Computed values

With r2SCAN ΔSCF, we obtain for an O atom (of a hydroxyl; neighbours Ga at 2.02 Å (which has 5 O), Zn at 2.07 Å (5 O), In at 2.23 Å (5 O); H at 0.974 Å; 0.97 Å from the defect) at interstitial H (charge +1; as a hydroxyl; nearest metals Zn at 2.6 Å, Ga at 2.7 Å, In at 2.7 Å, Zn at 2.7 Å and Zn at 2.8 Å) in amorphous InGaZnO4 (cooled at 270 K/ps) (remark: a learned potential made the glass; without the cell's charged background, about 0.2 eV higher per unit of positive charge) a core-level O 1s binding-energy shift (relative to its element's mean in the defect-free film) of 1.65 eV.